First-principles data

Formula  Space group  Case  Method  Ionization potential [eV]
alpha-quartz GeO2  P3221  (0001) surface, 9.6 Å film  rev-vdW-DF2  8.34
F1 K1  -  slab cut parallel to the (110) plane, about 11 Å thick, with Na for the outermost K  HSE06  7.80